At the GGA-PBE level, Bi2O6W (Cmce) (+1% uniaxial strain along [001]) (remark: doubtful) shows a hole mass (harmonic mean over directions) of 1.605 m_e.
At the r2SCAN meta-GGA level, NaCrO2 (C2/m) shows a hole mass (harmonic mean over directions) of 2.449 m_e and a largest spin moment on one atom of 2.815 μB.
At the r2SCAN meta-GGA level, LaLuSc2O6 (I-42m) (remark: doubtful) shows a hole mass (harmonic mean over directions) of 1.054 m_e.
According to GGA-PBEsol, Ga2AlN3 (P3m1) (+1% biaxial strain in the (0001) plane) has a hole mass (harmonic mean over directions) of 0.444 m_e, an energy relative to the unstrained cell of 2.993 meV/atom and a mean in-plane stress, positive in tension of 4.419 GPa.